(210)-oriented ZrPtZn surface (Pnma, orthorhombic) by r²SCAN (remark: on (210), with the saddle 0.74 eV below the gas) => r2SCAN H₂O(g) dissociative chemisorption barrier 0.00 eV
(010)-oriented Ca₃Zn₂Sn₃ surface (Cmcm, orthorhombic) by r²SCAN (remark: on (010), with the saddle 0.36 eV below the gas) => r2SCAN H₂O(g) dissociative chemisorption barrier 0.00 eV
Sc5MgGa3 (P63/mcm), (10-10) surface by r²SCAN (remark: on the ScMgGa side of (10−10), with the saddle 0.81 eV below the gas) => r2SCAN H₂O(g) dissociative chemisorption barrier 0.00 eV
(001)-oriented MgHf surface (P4/nmm, tetragonal) by r²SCAN (remark: on (001), with the saddle 0.26 eV below the gas) => r2SCAN H₂O(g) dissociative chemisorption barrier 0.00 eV
(110)-oriented B2 ScIr surface (Pm3̄m, cubic) by r²SCAN (remark: on (110), with the saddle 0.66 eV below the gas) => r2SCAN H₂O(g) dissociative chemisorption barrier 0.00 eV
(0001)-oriented Zr₅Ge₃ surface (P6₃/mcm, hexagonal) by r²SCAN (remark: on the Zr side of (0001), with the saddle 0.74 eV below the gas) => r2SCAN H₂O(g) dissociative chemisorption barrier 0.00 eV
(010)-oriented Nb₇B₆C₃ surface (Cmmm, orthorhombic) by r²SCAN (remark: on the second side of (010), with the saddle 0.30 eV below the gas) => r2SCAN H₂O(g) dissociative chemisorption barrier 0.00 eV
CaZr2Rh3 (P4/mmm), (001) surface by r²SCAN (remark: on (001), with the saddle 0.38 eV below the gas) => r2SCAN H₂O(g) dissociative chemisorption barrier 0.00 eV
(100)-oriented CuSn₄S₈ surface (F4̄3m, cubic) by r²SCAN (remark: on (100), O next to Sn, H to S) => r2SCAN H₂O(g) dissociative chemisorption barrier 0.14 eV, ΔE‡_diss(H₂O*, r²SCAN) 0.74 eV, H₂O dissociation TS energy (r2SCAN) 0.14 eV, r2SCAN dissociative adsorption energy of H₂O (adjacent fragments) -0.27 eV
(001)-oriented La₃AsTe₃ surface (P2₁/m, monoclinic) by r²SCAN (remark: on (001), O next to La, H to La and Te) => r2SCAN H₂O(g) dissociative chemisorption barrier 0.11 eV
(100)-oriented Zr₅SiSb₂ surface (I4/mcm, tetragonal) by r²SCAN (remark: on (100), with the saddle 0.98 eV below the gas) => r2SCAN H₂O(g) dissociative chemisorption barrier 0.00 eV
rock-salt TiN (Fm-3m), (100) surface by r²SCAN (remark: on (100), with the saddle 0.17 eV below the gas) => r2SCAN H₂O(g) dissociative chemisorption barrier 0.00 eV
(210)-oriented MoCoB surface (Pnma, orthorhombic) by r²SCAN (remark: on (210), with the saddle 0.19 eV below the gas) => r2SCAN H₂O(g) dissociative chemisorption barrier 0.00 eV
(100)-oriented BaAg₁₂ surface (I4/mmm, tetragonal) by r²SCAN (remark: on the BaAg4 side of (100), with the saddle 0.14 eV below the gas) => r2SCAN H₂O(g) dissociative chemisorption barrier 0.00 eV
(100)-oriented ZrHg₃ surface (Pm3̄m, cubic) by r²SCAN (remark: on (100), O next to Zr, H to Hg and Zr) => r2SCAN H₂O(g) dissociative chemisorption barrier 0.11 eV, H₂O dissociation TS energy (r2SCAN) 0.109 eV
(101)-oriented CeIrGe surface (Pnma, orthorhombic) by r²SCAN (remark: on (101)) => r2SCAN H₂O(g) dissociative chemisorption barrier 0.00 eV